DFT results

According to r²SCAN+U+rVV10, rhombohedral Li2TlCrBr6 in R3, #146 has a net magnetic moment μ of 0.30 μB/atom. At the DFT-r2SCAN level, orthorhombic HfTi6In in Amm2, #38 shows a net magnetic moment μ of 0.00 μB/atom. According to DFT-r2SCAN, antiperovskite Mn3IrN in Pm-3m has a net magnetic moment μ of 0.00 μB/atom. According to DFT-r2SCAN, orthorhombic Fe3N2 in Pbcm, #57 has a net magnetic moment μ of 0.00 μB/atom. At the r²SCAN+U level, monoclinic NaNiO2 shows a net magnetic moment μ of 0.00 μB/atom. According to DFT-r2SCAN, cubic BaMg3Pd in Pm-3m, #221 has a net magnetic moment μ of 0.10 μB/atom. According to DFT-r2SCAN, orthorhombic TiCrB3 in Cmcm, #63 has a net magnetic moment μ of 0.00 μB/atom. At the DFT-r2SCAN level, Hf2MnGa3 in P63/mmc shows a net magnetic moment μ of 0.00 μB/atom. At the r²SCAN+rVV10 level, LiTi3Se6 in P-3m1 shows a net magnetic moment μ of 0.09 μB/atom. According to DFT-r2SCAN, Cu5FeS4 in Pm has a net magnetic moment μ of 0.00 μB/atom. At the r²SCAN+rVV10 level, monoclinic Cs2CrU2S6 in C2/m, #12 shows a net magnetic moment μ of 0.73 μB/atom. At the DFT-r2SCAN level, orthorhombic Y3Co6Sn5 in Immm, #71 shows a net magnetic moment μ of 0.00 μB/atom.